First-principles data

Br4 O12 Pb6 Te4 in C2/m by r2SCAN shifted to the HSE06 gap => photon energy hν at the 1 per micron onset of direct absorption 3.67 eV, computed E_onset − Eg 0.07 eV, photon energy hν at the 10 per micron onset of direct absorption 4.33 eV, absorption coefficient at 589 nm from direct transitions 0.00 per μm, ideal PCE at 0.5 μm absorber thickness (direct transitions only) 0.6 %
Cr2 O13 Ti5 in P-1 by r2SCAN+U shifted to the HSE06 gap => photon energy hν at the 1 per micron onset of direct absorption 3.06 eV, computed E_onset − Eg 0.25 eV, photon energy hν at the 10 per micron onset of direct absorption 3.71 eV, absorption coefficient at 589 nm from direct transitions 0.00 per μm, ideal PCE at 0.5 μm absorber thickness (direct transitions only) 4.0 %
C₁₀H₁₀N₅O₆V in P-1 by r2SCAN+rVV10 shifted to the HSE06 gap => photon energy hν at the 1 per micron onset of direct absorption 4.14 eV, computed E_onset − Eg 0.16 eV, photon energy hν at the 10 per micron onset of direct absorption 5.03 eV, absorption coefficient at 589 nm from direct transitions 0.00 per μm, ideal PCE at 0.5 μm absorber thickness (direct transitions only) 0.0 %
Ba6 C13 Ca6 Mg1 O39 in R3 by r2SCAN shifted to the HSE06 gap => photon energy hν at the 1 per micron onset of direct absorption 7.25 eV, computed E_onset − Eg 0.58 eV, photon energy hν at the 10 per micron onset of direct absorption 8.12 eV, absorption coefficient at 589 nm from direct transitions 0.00 per μm, ideal PCE at 0.5 μm absorber thickness (direct transitions only) 0.0 %
C₇H₁₀CuO₁₀ in P-1 by r2SCAN+rVV10 shifted to the HSE06 gap => photon energy hν at the 1 per micron onset of direct absorption 5.08 eV, computed E_onset − Eg 0.91 eV, photon energy hν at the 10 per micron onset of direct absorption 5.90 eV, absorption coefficient at 589 nm from direct transitions 0.00 per μm, ideal PCE at 0.5 μm absorber thickness (direct transitions only) 0.0 %
Al1 In2 La1 S6 in C2/c by r2SCAN+rVV10 shifted to the HSE06 gap => photon energy hν at the 1 per micron onset of direct absorption 3.08 eV, computed E_onset − Eg 0.06 eV, photon energy hν at the 10 per micron onset of direct absorption 3.48 eV, absorption coefficient at 589 nm from direct transitions 0.00 per μm, ideal PCE at 0.5 μm absorber thickness (direct transitions only) 3.8 %
Cd1 Mg3 O4 in Pmmm by r2SCAN shifted to the HSE06 gap => photon energy hν at the 1 per micron onset of direct absorption 4.63 eV, computed E_onset − Eg 1.19 eV, photon energy hν at the 10 per micron onset of direct absorption 5.13 eV, absorption coefficient at 589 nm from direct transitions 0.00 per μm, ideal PCE at 0.5 μm absorber thickness (direct transitions only) 0.0 %
Lu1 O8 Rb1 Se2 in P-3 by r2SCAN shifted to the HSE06 gap => photon energy hν at the 1 per micron onset of direct absorption 6.73 eV, computed E_onset − Eg 0.62 eV, photon energy hν at the 10 per micron onset of direct absorption 6.87 eV, absorption coefficient at 589 nm from direct transitions 0.00 per μm, ideal PCE at 0.5 μm absorber thickness (direct transitions only) 0.0 %
Cr1 P2 Rb1 S4 Se3 in C2 by r2SCAN+rVV10 shifted to the HSE06 gap => photon energy hν at the 1 per micron onset of direct absorption 2.82 eV, computed E_onset − Eg 0.04 eV, photon energy hν at the 10 per micron onset of direct absorption 3.15 eV, absorption coefficient at 589 nm from direct transitions 0.00 per μm, ideal PCE at 0.5 μm absorber thickness (direct transitions only) 6.6 %
RbKS in Pnma by r2SCAN+rVV10 shifted to the HSE06 gap => photon energy hν at the 1 per micron onset of direct absorption 3.56 eV, computed E_onset − Eg 0.14 eV, photon energy hν at the 10 per micron onset of direct absorption 4.40 eV, absorption coefficient at 589 nm from direct transitions 0.00 per μm, ideal PCE at 0.5 μm absorber thickness (direct transitions only) 1.1 %
C₂H₄K₂N₂O₅ in P2₁/c by r2SCAN+rVV10 shifted to the HSE06 gap => photon energy hν at the 1 per micron onset of direct absorption 4.52 eV, computed E_onset − Eg 0.02 eV, photon energy hν at the 10 per micron onset of direct absorption 4.54 eV, absorption coefficient at 589 nm from direct transitions 0.00 per μm, ideal PCE at 0.5 μm absorber thickness (direct transitions only) 0.0 %
H2 Li1 Mn1 O8 P2 in P2₁2₁2 by r2SCAN+U shifted to the HSE06 gap => photon energy hν at the 1 per micron onset of direct absorption 3.20 eV, computed E_onset − Eg 0.28 eV, photon energy hν at the 10 per micron onset of direct absorption 3.26 eV, absorption coefficient at 589 nm from direct transitions 0.00 per μm, ideal PCE at 0.5 μm absorber thickness (direct transitions only) 2.5 %
Ge1 O2 in P1 by r2SCAN shifted to the HSE06 gap => photon energy hν at the 1 per micron onset of direct absorption 5.78 eV, computed E_onset − Eg 0.48 eV, photon energy hν at the 10 per micron onset of direct absorption 6.30 eV, absorption coefficient at 589 nm from direct transitions 0.00 per μm, ideal PCE at 0.5 μm absorber thickness (direct transitions only) 0.0 %
Ba1 La1 N4 Re1 in P2₁/m by r2SCAN shifted to the HSE06 gap => photon energy hν at the 1 per micron onset of direct absorption 3.38 eV, computed E_onset − Eg 0.12 eV, photon energy hν at the 10 per micron onset of direct absorption 3.84 eV, absorption coefficient at 589 nm from direct transitions 0.00 per μm, ideal PCE at 0.5 μm absorber thickness (direct transitions only) 1.9 %
I3 Mn3 O9 Sb5 in P-1 by r2SCAN+U+rVV10 shifted to the HSE06 gap => photon energy hν at the 1 per micron onset of direct absorption 3.32 eV, computed E_onset − Eg 0.13 eV, photon energy hν at the 10 per micron onset of direct absorption 3.70 eV, absorption coefficient at 589 nm from direct transitions 0.00 per μm, ideal PCE at 0.5 μm absorber thickness (direct transitions only) 2.0 %
Ca1 Cd1 I4 in C2/m by r2SCAN shifted to the HSE06 gap + spin-orbit coupling => photon energy hν at the 1 per micron onset of direct absorption 3.11 eV, computed E_onset − Eg 0.09 eV, photon energy hν at the 10 per micron onset of direct absorption 3.87 eV, absorption coefficient at 589 nm from direct transitions 0.00 per μm, ideal PCE at 0.5 μm absorber thickness (direct transitions only) 3.5 %
Cr2(SO4)3 in P21/c by r2SCAN+U shifted to the HSE06 gap => photon energy hν at the 1 per micron onset of direct absorption 4.79 eV, computed E_onset − Eg 0.04 eV, photon energy hν at the 10 per micron onset of direct absorption 4.94 eV, absorption coefficient at 589 nm from direct transitions 0.00 per μm, ideal PCE at 0.5 μm absorber thickness (direct transitions only) 0.0 %
rhombohedral BaCN₂ by r2SCAN shifted to the HSE06 gap => photon energy hν at the 1 per micron onset of direct absorption 3.88 eV, computed E_onset − Eg 0.59 eV, photon energy hν at the 10 per micron onset of direct absorption 5.13 eV, absorption coefficient at 589 nm from direct transitions 0.00 per μm, ideal PCE at 0.5 μm absorber thickness (direct transitions only) 0.3 %
Cu1 O2 Rb1 in Cmcm by r2SCAN shifted to the HSE06 gap => photon energy hν at the 1 per micron onset of direct absorption 3.50 eV, computed E_onset − Eg 0.48 eV, photon energy hν at the 10 per micron onset of direct absorption 4.33 eV, absorption coefficient at 589 nm from direct transitions 0.00 per μm, ideal PCE at 0.5 μm absorber thickness (direct transitions only) 0.9 %
Cs2Sr(SeO3)2 in R-3m by r2SCAN shifted to the HSE06 gap => photon energy hν at the 1 per micron onset of direct absorption 5.85 eV, computed E_onset − Eg 0.11 eV, photon energy hν at the 10 per micron onset of direct absorption 5.89 eV, absorption coefficient at 589 nm from direct transitions 0.00 per μm, ideal PCE at 0.5 μm absorber thickness (direct transitions only) 0.0 %
Ba2 Br2 Cd1 O2 in C2/m by r2SCAN+rVV10 shifted to the HSE06 gap => photon energy hν at the 1 per micron onset of direct absorption 4.97 eV, computed E_onset − Eg 0.21 eV, photon energy hν at the 10 per micron onset of direct absorption 5.67 eV, absorption coefficient at 589 nm from direct transitions 0.00 per μm, ideal PCE at 0.5 μm absorber thickness (direct transitions only) 0.0 %
Nd(NH₂SO₃)₃·2H₂O in P-1 by r2SCAN+rVV10 shifted to the HSE06 gap (remark: 4f levels left out) => photon energy hν at the 1 per micron onset of direct absorption 7.57 eV, computed E_onset − Eg 0.11 eV, photon energy hν at the 10 per micron onset of direct absorption 7.84 eV, absorption coefficient at 589 nm from direct transitions 0.00 per μm, ideal PCE at 0.5 μm absorber thickness (direct transitions only) 0.0 %
C₁₅H₁₈INO in P-1 by r2SCAN+rVV10 shifted to the HSE06 gap => photon energy hν at the 1 per micron onset of direct absorption 4.04 eV, computed E_onset − Eg 0.03 eV, photon energy hν at the 10 per micron onset of direct absorption 4.62 eV, absorption coefficient at 589 nm from direct transitions 0.00 per μm, ideal PCE at 0.5 μm absorber thickness (direct transitions only) 0.0 %
Cl7 In1 K2 Mg2 in I4/mmm by r2SCAN+rVV10 shifted to the HSE06 gap => photon energy hν at the 1 per micron onset of direct absorption 5.07 eV, computed E_onset − Eg 0.08 eV, photon energy hν at the 10 per micron onset of direct absorption 5.31 eV, absorption coefficient at 589 nm from direct transitions 0.00 per μm, ideal PCE at 0.5 μm absorber thickness (direct transitions only) 0.0 %
Ca2 Fe2 O5 in Pbam by r2SCAN+U shifted to the HSE06 gap => photon energy hν at the 1 per micron onset of direct absorption 3.84 eV, computed E_onset − Eg 0.23 eV, photon energy hν at the 10 per micron onset of direct absorption 4.05 eV, absorption coefficient at 589 nm from direct transitions 0.00 per μm, ideal PCE at 0.5 μm absorber thickness (direct transitions only) 0.2 %
Cl2 F1 Rb3 in Immm by r2SCAN+rVV10 shifted to the HSE06 gap => photon energy hν at the 1 per micron onset of direct absorption 6.36 eV, computed E_onset − Eg 0.05 eV, photon energy hν at the 10 per micron onset of direct absorption 7.42 eV, absorption coefficient at 589 nm from direct transitions 0.00 per μm, ideal PCE at 0.5 μm absorber thickness (direct transitions only) 0.0 %
F15 Hf3 Pr1 in R3m by r2SCAN shifted to the HSE06 gap (remark: 4f levels left out) => photon energy hν at the 1 per micron onset of direct absorption 9.24 eV, computed E_onset − Eg 0.03 eV, photon energy hν at the 10 per micron onset of direct absorption 9.43 eV, absorption coefficient at 589 nm from direct transitions 0.00 per μm, ideal PCE at 0.5 μm absorber thickness (direct transitions only) 0.0 %
FePS3 in C2/m by r2SCAN+rVV10 shifted to the HSE06 gap => photon energy hν at the 1 per micron onset of direct absorption 2.77 eV, computed E_onset − Eg 0.11 eV, photon energy hν at the 10 per micron onset of direct absorption 2.81 eV, absorption coefficient at 589 nm from direct transitions 0.00 per μm, ideal PCE at 0.5 μm absorber thickness (direct transitions only) 7.2 %
C₂₆H₃₆Cd₂N₂Se₆ in P-1 by r2SCAN+rVV10 shifted to the HSE06 gap => photon energy hν at the 1 per micron onset of direct absorption 3.49 eV, computed E_onset − Eg 0.09 eV, photon energy hν at the 10 per micron onset of direct absorption 3.78 eV, absorption coefficient at 589 nm from direct transitions 0.00 per μm, ideal PCE at 0.5 μm absorber thickness (direct transitions only) 1.3 %
ferruccite (NaBF₄) by r2SCAN shifted to the HSE06 gap => photon energy hν at the 1 per micron onset of direct absorption 11.16 eV, computed E_onset − Eg 0.62 eV, photon energy hν at the 10 per micron onset of direct absorption 11.61 eV, absorption coefficient at 589 nm from direct transitions 0.00 per μm, ideal PCE at 0.5 μm absorber thickness (direct transitions only) 0.0 %
Ba1 O3 Si1 in C2/c by r2SCAN shifted to the HSE06 gap => photon energy hν at the 1 per micron onset of direct absorption 7.01 eV, computed E_onset − Eg 0.73 eV, photon energy hν at the 10 per micron onset of direct absorption 7.66 eV, absorption coefficient at 589 nm from direct transitions 0.00 per μm, ideal PCE at 0.5 μm absorber thickness (direct transitions only) 0.0 %
Ba2 I2 O1 in Ibam by r2SCAN+rVV10 shifted to the HSE06 gap => photon energy hν at the 1 per micron onset of direct absorption 4.88 eV, computed E_onset − Eg 0.86 eV, photon energy hν at the 10 per micron onset of direct absorption 5.38 eV, absorption coefficient at 589 nm from direct transitions 0.00 per μm, ideal PCE at 0.5 μm absorber thickness (direct transitions only) 0.0 %